Simulation summary

[DFT-PBE] orthorhombic PtSi [Pnma], (001) slab, 6.0 Å film: E_vac − E_F = 4.70 eV; vs experiment: PtSi (Pnma): work function = 5.4 eV (300 K)
[LAK] monoclinic BiSb3Se3Te3 [Pm], ultrathin sheet, 2 layers (remark: doubtful): CBM depth below vacuum = 3.92 eV
[DFT-PBEsol] tetragonal SrGa4 [I4/mmm]: density of states within about 0.4 eV of the Fermi energy = 0.243 states/eV per atom
[HSE06@PBE] monoclinic AlB3N3P [Cm], (010) slab, 7.0 Å film: calculated E_g = 2.13 eV